Simulation summary

Crystal	Space group	Functional	Result
triclinic GeSbF5	P1	r2SCAN+rVV10	electron density-of-states effective mass 4.7 m0; effective density of states for electrons at T = 300 K 2.6e+20 per cm³; CB1–CB2 separation 0.19 eV; effective hole mass 5.5 m0; valence-band density-of-states effective mass 5.1 m0; valence-band effective DOS at 300 K 2.9e+20 per cm³
Cd3GeBr8	R-3m	r2SCAN+rVV10	electron density-of-states effective mass 0.33 m0; effective density of states for electrons at T = 300 K 4.7e+18 per cm³; CB1–CB2 separation 0.37 eV; effective hole mass 2.0 m0; valence-band density-of-states effective mass 6.8 m0; valence-band effective DOS at 300 K 4.5e+20 per cm³
triclinic C17H17FO2	P-1	r2SCAN+rVV10	electron density-of-states effective mass 8.8 m0; effective density of states for electrons at T = 300 K 6.5e+20 per cm³; CB1–CB2 separation 0.09 eV; effective hole mass 5.6 m0; valence-band density-of-states effective mass 7.7 m0; valence-band effective DOS at 300 K 5.4e+20 per cm³
CsPrSiO4	P21/m	r2SCAN meta-GGA	electron density-of-states effective mass 0.60 m0; effective density of states for electrons at T = 300 K 1.2e+19 per cm³; CB1–CB2 separation 0.27 eV; effective hole mass 12 m0; valence-band density-of-states effective mass 17 m0; valence-band effective DOS at 300 K 1.7e+21 per cm³
orthorhombic V2CaO6	Pmn2_1	r2SCAN meta-GGA	electron density-of-states effective mass 3.3 m0; effective density of states for electrons at T = 300 K 1.5e+20 per cm³; CB1–CB2 separation 0.25 eV; effective hole mass 7.0 m0; valence-band density-of-states effective mass 6.9 m0; valence-band effective DOS at 300 K 4.5e+20 per cm³
triclinic C7H12Cl3NO4	P-1	r2SCAN+rVV10	electron density-of-states effective mass 4.7 m0; effective density of states for electrons at T = 300 K 2.5e+20 per cm³; CB1–CB2 separation 0.13 eV; effective hole mass 12 m0; valence-band density-of-states effective mass 9.9 m0; valence-band effective DOS at 300 K 7.8e+20 per cm³
cubic AuAg3SeS	I2_13	r2SCAN meta-GGA	electron density-of-states effective mass 0.21 m0; effective density of states for electrons at T = 300 K 2.4e+18 per cm³; CB1–CB2 separation 0.51 eV; effective hole mass 0.99 m0; valence-band density-of-states effective mass 1.8 m0; valence-band effective DOS at 300 K 6.1e+19 per cm³
rhombohedral BiMgTiP3O12	R3c	r2SCAN meta-GGA	electron density-of-states effective mass 31 m0; effective density of states for electrons at T = 300 K 4.4e+21 per cm³; CB1–CB2 separation 0.00 eV; effective hole mass 4.0 m0; valence-band density-of-states effective mass 4.6 m0; valence-band effective DOS at 300 K 2.5e+20 per cm³
monoclinic NaCu4O9P2Cl	P2_1/c	r2SCAN meta-GGA	electron density-of-states effective mass 12 m0; effective density of states for electrons at T = 300 K 1.1e+21 per cm³; ΔE to next CB (same spin) 0.08 eV; effective hole mass 6.7 m0; valence-band density-of-states effective mass 6.0 m0; valence-band effective DOS at 300 K 3.7e+20 per cm³
cubic SnHgCs2Cl6	Fm-3m	r2SCAN+rVV10	electron density-of-states effective mass 0.64 m0; effective density of states for electrons at T = 300 K 1.3e+19 per cm³; CB1–CB2 separation 3.64 eV; effective hole mass 0.49 m0; valence-band density-of-states effective mass 3.6 m0; valence-band effective DOS at 300 K 1.7e+20 per cm³
tetragonal HgCuRa2O4	P4/mmm	r2SCAN meta-GGA	electron density-of-states effective mass 1.9 m0; effective density of states for electrons at T = 300 K 6.3e+19 per cm³; ΔE to next CB (same spin) 0.55 eV; effective hole mass 0.52 m0; valence-band density-of-states effective mass 2.1 m0; valence-band effective DOS at 300 K 7.6e+19 per cm³
tetragonal NbLi3O4	I4/mmm	r2SCAN meta-GGA	electron density-of-states effective mass 1.4 m0; effective density of states for electrons at T = 300 K 4.3e+19 per cm³; CB1–CB2 separation 2.12 eV; effective hole mass 2.0 m0; valence-band density-of-states effective mass 7.2 m0; valence-band effective DOS at 300 K 4.8e+20 per cm³
monoclinic TiCoBi2O6	Pm	r2SCAN+U	electron density-of-states effective mass 0.40 m0; effective density of states for electrons at T = 300 K 6.3e+18 per cm³; ΔE to next CB (same spin) 0.93 eV; effective hole mass 5.5 m0; valence-band density-of-states effective mass 6.8 m0; valence-band effective DOS at 300 K 4.5e+20 per cm³
cubic AlIrHfMg	F-43m	r2SCAN meta-GGA	electron density-of-states effective mass 2.7 m0; effective density of states for electrons at T = 300 K 1.1e+20 per cm³; CB1–CB2 separation 0.60 eV; effective hole mass 0.83 m0; valence-band density-of-states effective mass 3.6 m0; valence-band effective DOS at 300 K 1.7e+20 per cm³
orthorhombic K2IrNH3Cl5	Pnma	r2SCAN meta-GGA	electron density-of-states effective mass 1.0 m0; effective density of states for electrons at T = 300 K 2.7e+19 per cm³; CB1–CB2 separation 0.00 eV; effective hole mass 3.6 m0; valence-band density-of-states effective mass 7.6 m0; valence-band effective DOS at 300 K 5.3e+20 per cm³
monoclinic VCa2F8	C2/m	r2SCAN+U	electron density-of-states effective mass 11 m0; effective density of states for electrons at T = 300 K 9.2e+20 per cm³; ΔE to next CB (same spin) 0.00 eV; energy of the opposite-spin conduction band minimum above the CBM 0.74 eV; valence-band density-of-states effective mass 26 m0; valence-band effective DOS at 300 K 3.3e+21 per cm³
triclinic C5H5F5O2Zn	P-1	r2SCAN+rVV10	electron density-of-states effective mass 16 m0; effective density of states for electrons at T = 300 K 1.6e+21 per cm³; CB1–CB2 separation 0.01 eV; effective hole mass 10 m0; valence-band density-of-states effective mass 11 m0; valence-band effective DOS at 300 K 9.7e+20 per cm³
orthorhombic Ba4PCl5	Immm	r2SCAN+rVV10	electron density-of-states effective mass 1.2 m0; effective density of states for electrons at T = 300 K 3.2e+19 per cm³; CB1–CB2 separation 0.79 eV; effective hole mass 4.4 m0; valence-band density-of-states effective mass 6.8 m0; valence-band effective DOS at 300 K 4.5e+20 per cm³
monoclinic NiSr3TlO6	C2/c	r2SCAN+U	electron density-of-states effective mass 3.6 m0; effective density of states for electrons at T = 300 K 1.7e+20 per cm³; ΔE to next CB (same spin) 0.00 eV; energy of the opposite-spin conduction band minimum above the CBM 0.86 eV; effective hole mass 4.0 m0; valence-band density-of-states effective mass 4.3 m0
rhombohedral Cm2SeF4	R-3m	r2SCAN meta-GGA	electron density-of-states effective mass 27 m0; effective density of states for electrons at T = 300 K 3.6e+21 per cm³; ΔE to next CB (same spin) 0.00 eV; effective hole mass 1.3 m0; valence-band density-of-states effective mass 4.0 m0; valence-band effective DOS at 300 K 2e+20 per cm³
RbThBS4	P21/m	r2SCAN meta-GGA	electron density-of-states effective mass 3.7 m0; effective density of states for electrons at T = 300 K 1.8e+20 per cm³; CB1–CB2 separation 0.23 eV; effective hole mass 0.79 m0; valence-band density-of-states effective mass 2.1 m0; valence-band effective DOS at 300 K 7.7e+19 per cm³
triclinic KAgS2O8	P-1	r2SCAN meta-GGA	electron density-of-states effective mass 13 m0; effective density of states for electrons at T = 300 K 1.2e+21 per cm³; CB1–CB2 separation 4.93 eV; effective hole mass 4.6 m0; valence-band density-of-states effective mass 4.4 m0; valence-band effective DOS at 300 K 2.3e+20 per cm³
orthorhombic C6H4Cl2N2Ni	Pnma	r2SCAN+rVV10	electron density-of-states effective mass 6.9 m0; effective density of states for electrons at T = 300 K 4.5e+20 per cm³; ΔE to next CB (same spin) 0.00 eV; effective hole mass 2.1 m0; valence-band density-of-states effective mass 3.8 m0; valence-band effective DOS at 300 K 1.9e+20 per cm³
K2CdAu4S4	Ibam	r2SCAN meta-GGA	electron density-of-states effective mass 0.56 m0; effective density of states for electrons at T = 300 K 1e+19 per cm³; CB1–CB2 separation 0.30 eV; effective hole mass 1.5 m0; valence-band density-of-states effective mass 3.4 m0; valence-band effective DOS at 300 K 1.6e+20 per cm³